DFT results

crystal & symmetry & method & computed band gap [eV] \\
\hline
Hf$_2$InN & P6$_3$/mmc & DFT (PBEsol) & 0.0 \\